Calculated properties

cinnabar-type cadmium telluride by HSE06+D3 -> E_form -0.41 eV atom⁻¹; vs observed: CdTe (F-43m): formation enthalpy -92.5 kJ/mol (single crystal, 298 K)